[DFT-PBEsol] LuBiO₃ (space group R3c): calculated band gap = 3.02 eV
[PBEsol+D3] C₉H₇N₃OS (space group P1̄): calculated band gap = 2.27 eV
[HSEsol] Ag₈Pd (space group P3̄m1): calculated band gap = 0.00 eV
[DFT-r2SCAN] ZnAl₅ (space group Cmmm): calculated band gap = 0.00 eV
[DFT-r2SCAN] Mn₄FeAl₅ (space group P4/mmm) (remark: doubtful: it relaxed to a cell whose proportions differ from the given one's by over 8%): calculated band gap = 0.00 eV
[DFT-HSE06] CoPS (space group P2₁/c): calculated band gap = 1.31 eV; vs expt.: CoPS (pyrite-type derivative, tetragonal): band gap 0.4 eV (298 K)
[rSCAN] GaAlSTeSe (space group P1): calculated band gap = 2.32 eV
[HISS] Hf₂TiNi₄Ge₄ (space group Immm): calculated band gap = 0.00 eV
[DFT-r2SCAN] Lu₄Sn₃GeO₁₄ (space group R3̄m): calculated band gap = 3.52 eV
[DFT-HSE06] TiPd₂ (space group I4/mmm), at 20 GPa: calculated band gap = 0.00 eV
[DFT-HSE06] NpNi2 (space group R-3m): calculated band gap = 0.00 eV
[HSE06+D3(BJ)] TeSe3O8 (space group Pm): calculated band gap = 4.79 eV
[DFT-PBEsol] Hf4MgC2As (space group P-6m2), +0.8% uniaxial strain along [0001]: calculated band gap = 0.00 eV
[DFT-HSE06] CsRbCa₂Bi₂ (space group P4mm): calculated band gap = 1.44 eV
[GW (G0W0@HSE06)] Fe₃AlInSi₃ (space group P1̄): calculated band gap = 1.08 eV
[HSE06+D3(BJ)] CS₂ (space group Cmce), at 1.5 GPa: calculated band gap = 3.45 eV
[PBEsol+SOC] PuB₁₂ (space group Fm3̄m), uniaxially strained by +1% along [001]: calculated band gap = 0.00 eV
[vdW-DF2] Nb4SnC3 (space group P63/mmc): calculated band gap = 0.00 eV
[M06-HF] C₆H₆N₂O₄S (space group Cc): calculated band gap = 9.53 eV
[LDA (VWN)] TiCo (space group Pm3̄m), biaxial ε∥ = -1%, (110) plane: calculated band gap = 0.00 eV; vs expt.: unstrained TiCo (Pm-3m): band gap 0 eV (a metal, no gap)
[DFT-HSE06] InGa₆Sb₃As₄ (space group R3m): calculated band gap = 0.00 eV
[r2SCAN+D4] C14H4S12 (space group P-1), +1% uniaxial strain along [010]: calculated band gap = 1.34 eV
[DFT-r2SCAN] In3Ga4AlP8 (space group Pm): calculated band gap = 1.24 eV
[r2SCAN+D3(BJ)-ATM] Sb₄Te₂S (space group R3̄m): calculated band gap = 0.00 eV
[OFR2] C₂₆H₂₆Br₂N₂Te₃ (space group P1̄): calculated band gap = 0.81 eV
[DFT-HSE06] Sc₂PdSi₂ (space group C2/m), uniaxially strained by +1.2% along [001]: calculated band gap = 0.00 eV
[optB88-vdW] C₆Br₄O₆Ru₂ (space group C2/m), at 2 GPa: calculated band gap = 2.19 eV
[MN12-SX] ordered GaTe₀.₂₅S₀.₇₅ (space group Pm), P1 ordered phase, 39% dissimilar pairs: calculated band gap = 1.77 eV
[DFT-HSE06] CO₂ (space group Pbcn): calculated band gap = 8.47 eV
[PBEsol+SOC] CoIrCuZn (space group F-43m): calculated band gap = 0.00 eV
[DFT-PBEsol] Cu₂CdSnS₄ (space group Aem2): calculated band gap = 0.00 eV; vs expt.: Cu2CdSnS4 (tetragonal, I-42m): band gap 1.4 eV
[DFT (LDA)] HfScIr₂ (space group P4/mmm): calculated band gap = 0.00 eV